{"formula": "AgGaSeTe", "sg": "Cc", "case": "temperature: 300", "xc": "r2SCAN meta-GGA", "κ_L,c(300 K) from DFT (r2SCAN) + phonon BTE [W/m-K]": 1.09}